{"compound": "Ca2BiZnO5", "space_group": "No. 36", "method": "r2SCAN", "calculated band gap [eV]": 0.26}
{"compound": "α-iron sesquioxide", "method": "GW (G0W0@r²SCAN)", "calculated band gap [eV]": 2.34, "measured": "band gap = 2.2 eV (hematite, direct)"}
{"compound": "Sm6US12", "space_group": "No. 148", "method": "r²SCAN+rVV10", "remark": "4f levels left out", "calculated band gap [eV]": 0.88}
{"compound": "TmBr2F", "space_group": "No. 71", "method": "HSE06", "remark": "4f levels left out", "calculated band gap [eV]": 4.86}
{"compound": "K2Li3I5", "space_group": "C2/m", "method": "HSE06", "calculated band gap [eV]": 5.01}
{"compound": "Sc8CP3Se4", "space_group": "No. 166", "method": "r2SCAN", "calculated band gap [eV]": 0.00}
{"compound": "Ba4Ge2O", "space_group": "No. 11", "method": "HSE06", "calculated band gap [eV]": 0.00}
{"compound": "BaSnP2Se8", "space_group": "P-3", "method": "r²SCAN+rVV10", "calculated band gap [eV]": 0.27}